Simulation summary

* H-covered Si(001)-2×1, reaction H* + H* → H2(g) (recombinative desorption) with one atom from each of two neighbouring top atoms that aren't dimerised (GeH-H and GeH-H), 2.36 nm² cell: RPBE//r2SCAN+rVV10 (remark: not checked against measurements) ΔE to the non-interacting products (reaction energy) -0.37 eV, energy of reaction to the adsorbed products (desorption not included) -0.38 eV, ΔE_des of the gaseous product 0.00 eV
* Co(0001) (clean surface), reaction SiMe3(NMe2) → C5H14NSi* + H* (by C-H scission; SiMe3(NMe2) = (dimethylamino)trimethylsilane), 0.84 nm² supercell: rev-vdW-DF2//r2SCAN+rVV10 (remark: not checked against measurements) reaction energy from the separated reactants to the adsorbed products, with the surface annealed -0.97 eV
* a-Si₃N₄ slab terminated by NH₂ (4.3 nm⁻²) and NH (4.3 nm⁻²), reaction N-H* + Ru(dmpd)2 → N-Ru(dmpd)* + Hdmpd (Ru(dmpd)2 = bis(2,4-dimethylpentadienyl)ruthenium) at a full inhibitor layer of acetylacetone (enol) (bound by Hacac + NH2* → C5H7O2* + NH3; 3.4 per nm²), less one molecule per cell,, 1.16 nm² supercell: optB88-vdW//r2SCAN+rVV10 (remark: not checked against measurements; its edge-sharing tetrahedra may be unusually reactive; one patch of a glass that a learned potential made; the slab has a lower form) ΔE, separated reactants → adsorbed products 1.53 eV, reaction energy to the fully separated products, referenced to the separated reactants 1.68 eV
* Al(C₂H₅)₃Br* dissociation into Al(C₂H₅)₂Br* and C₂H₅* on the Al/Sc-terminated Al₃Sc(111) surface: optB88-vdW//rev-vdW-DF2 (remark: this method puts whole depositions too far uphill) surface reaction energy ΔE, each adsorbate in its own cell -0.53 eV